Calculated properties

crystal	space group	functional	remark	magnetic moment [μB/atom]
AlVO3	R3c	r2SCAN+rVV10	-	0.40
Sr2Ni3Te2O12	R3	r²SCAN	the magnetic order is undecided	0.00